Computed values

We ran hybrid DFT (HSE06) on AgCuIrTi (F4̄3m) and found that its energy of formation is -0.2 eV/atom.

We ran hybrid DFT (HSE06) on GaRu₃Sc₂ (Cmmm) and found that its energy of formation is -0.6 eV/atom.

When CHf₂O (P4/nmm) is calculated with DFT (LDA), the energy of formation is -1.9 eV/atom.

When Ni₅PTi (P4/mmm) is calculated with DFT (r2SCAN), the energy of formation is -0.5 eV/atom.

When F₇KY₂ (Cmmm) is calculated with r²SCAN+D3(BJ), the energy of formation is -4.2 eV/atom.

We ran hybrid DFT (HSE06) on AlIn₄PSb₄ (R3m) and found that its energy of formation is -0.2 eV/atom.

We ran hybrid DFT (HSE06) on Au₂CaGa₃ (P6/mmm) and found that its energy of formation is -0.4 eV/atom.

We ran DFT (r2SCAN) on MgO₄Zn₃ (I4/mmm) and found that its energy of formation is -1.9 eV/atom.

When BeMgSe₂ (Cm) is calculated with LAK (remark: doubtful: it includes the strain energy of another functional's geometry), the energy of formation is -1.1 eV/atom.

We ran WC on GeIO₆Sc (P312) (remark: doubtful: it relaxed to a cell whose proportions differ from the given one's by over 8%) and found that its energy of formation is -1.6 eV/atom.

When PtRh₂YZr₂ (I4/mmm) is calculated with rev-vdW-DF2 (remark: doubtful: it includes the strain energy of another functional's geometry), the energy of formation is -0.9 eV/atom.

When Au₂CdSnTe₄ (I4̄2m) is calculated with hybrid DFT (HSE06) (remark: doubtful: it includes the strain energy of another functional's geometry), the energy of formation is -0.2 eV/atom.

When GeP₂Sn (I4̄2d) is calculated with WC (remark: doubtful: it includes the strain energy of another functional's geometry), the energy of formation is 0.1 eV/atom.

When In2Al3As4Sb (R3m) is calculated with hybrid DFT (HSE06), the energy of formation is -0.4 eV/atom.

We ran DFT (LDA) on NiSn₃Sr (I4mm) and found that its energy of formation is -0.5 eV/atom.

We ran RPA@r²SCAN on Se₂TeZr₃ (R32) and found that its energy of formation is -1.3 eV/atom.